Computed values

compound  space group  system  theory  remark  result
hexagonal Ti2AlC  P6_3/mmc, #194  H diffusing interstitially, highest saddle point for diffusion in the (001) plane, H coordinated by 1 Al and 2 Ti  r2SCAN  -  shortest H-Al distance 1.69 Å; shortest H-Ti distance 1.84 Å; distance of H from the nearest ideal Al site 1.51 Å; length of H's hop 1.80 Å
cubic NbRh3  Pm-3m, #221  structure optimized with r2SCAN  r2SCAN  -  mean Fermi velocity 6.40 ×10⁵ m/s
Zn/Si co-doped rocksalt Al0.75Sc0.25N with 2.08% Zn and 2.08% Si on the cation sites  -  fully relaxed Al34Sc12SiZnN48 supercell, one special quasi-random structure  r2SCAN  not checked against measurements  lattice constant a 4.177 Å
CH2CHCHCO* dissociation to CHCHCHCO* + H* at the (211) surface of rhodium  -  -  harmonic transition-state theory on optB88-vdW//rev-vdW-DF2  the same calculation in rev-vdW-DF2 missed its lab check on barriers  log10 of the forward rate constant in s⁻¹ (200 °C) 7.0; log10 of the forward rate constant in s⁻¹ (300 °C) 8.0; log10 of the forward rate constant in s⁻¹ (400 °C) 8.7; log10 of the backward rate constant in s⁻¹ (300 °C, per site at unit coverages) 7.0; log10 of the reaction probability per collision from the gas (300 °C) 0.0
polar o-ZrO2 with 6.25% of the cations replaced by Bi and 1.56% of the O sites left vacant as compensation  -  at zero stress, one Zr30Bi2O63 SQS realization, spatially uniform switching, roles of polar and spacer layers exchanged  r²SCAN+rVV10  not checked against measurements  switching barrier 41.4 meV per formula unit; energy of the reversed state relative to the start, with the dopants left in place 26.3 meV per formula unit; spontaneous polarization (half the charge switched along c) 46.7 μC/cm²
β-phase Si3N4(0001) with surface group densities of 6.0 nm⁻² (NH2) and 6.0 nm⁻² (NH)  -  reaction N-H* + SiI4 → N-SiI3* + HI (first ligand exchange), A = 1.50 nm² per surface cell  transition-state theory on rev-vdW-DF2//r²SCAN+rVV10  r2SCAN+rVV10 missed its lab check on barriers; a lower path may exist  log10 of the rate constant of crossing the barrier in s⁻¹ (from the adsorbed state, 300 °C) 2.8; log10 of the rate constant of crossing the barrier in s⁻¹ (from the adsorbed state, 400 °C) 4.1
surface-hydroxylated m-HfO2(-111) (2.3 OH_t and 2.3 OH_br per nm²)  -  C atom (in C5HF6O2; bonded to O and 2 C; one of 2 alike) of reacted hexafluoroacetylacetone (enol) (split into C5HF6O2 (on Hf) and H (on O)), areal coverage of 0.76 per square nanometer  r²SCAN ΔSCF on r²SCAN+rVV10 geometries  not checked against measurements; other products may be lower  initial-state part of the C 1s shift (relative to C bonded to O and 2 C in gaseous Hhfac, 1.23, 1.43 and 1.54 Å from its heavy neighbours) -0.14 eV
gaseous TiF2⁻  -  doublet, anion of: titanium difluoride  B2GP-PLYP-D3(BJ)//ωB97X-D3(BJ)  -  electronic energy of the quartet relative to the doublet 0.36 eV
interstitial H in a stack of orthorhombic Hf0.5Zr0.5O2 between TiN(111) electrodes with 5.6 more O per nm²  -  2.5 Å from the outermost electrode layer at interface 1, areal density 6.3×10¹³ cm⁻²  HSE06  one site in one model; run without spin  number of Bader electrons that the electrode gains from the defect -0.41; Bader charge of the H atom -0.55 e
reaction Co(EtCp)2(g) + 2 SiH3CH3(g) → CoSi2(s) + 2 cyclo[C(CHCH3)CHCHCHCH](g) + C2H4(g) + 5 H2(g)  -  -  ωB97M(2) with measured sublimation enthalpies and rev-vdW-DF2's formation energy of the solid  the same calculation in ωB97M-V missed its lab check  reaction enthalpy at 298 K 3.37 eV
TiO2 in the rutile structure with O partially replaced by N and F (1 and 1, respectively, in 8 formula units)  -  minimum-energy configuration among those examined, no residual stress, sp. gr. Cm, rutile parent-cell axes (a ≤ b)  PBEsol  not checked against measurements; undoped rutile TiO2 comes out much too soft; includes local shifts around the defects  mean polar displacement of Ti along a 0.013 Å; mean polar displacement of Ti along b 0.013 Å; mean polar displacement of Ti along c 0.027 Å
first intermediate species in the splitting of the Si–O linkage of Si(OH)F2–OSiH3 (a molecular cluster model of SiO2) by HF attack in water  -  3 further explicit waters, etchant at 1 mol/L, associative path; at this point: adduct  B3LYP-D4/C-PCM  -  Si-O distance (bond to the leaving group) 1.674 Å